{"compound": "gaseous tetrakis(tert-butoxo)tin (Sn(OtBu)4)", "system": "Sn atom (bonded to 4 O), isolated molecule", "method": "RPBE ΔSCF on r²SCAN+rVV10 geometries", "core-level Sn 3d5/2 binding-energy shift (relative to Sn bonded to 4 C in gaseous SnMe4) [eV]": 0.82}
{"compound": "reduced-density amorphous InGaZnO4 (ρ = 5.53 g cm⁻³)", "system": "Zn atom (bonded to 3 O; to 4 O without the defect; 2.45 Å from the defect) at an O vacancy (charge 0; the missing O was bonded to 2 Ga and 3 Zn; nearest metals Zn at 1.7 Å, Ga at 1.7 Å, Ga at 2.3 Å, Zn at 2.4 Å and Zn at 2.5 Å)", "method": "DFT (r2SCAN)", "remark": "such values missed their lab check; a learned potential made the glass", "⁶⁷Zn quadrupole coupling C_Q (eQV_zz/h) [MHz]": -48.9, "electric-field-gradient (EFG) asymmetry η": 0.82}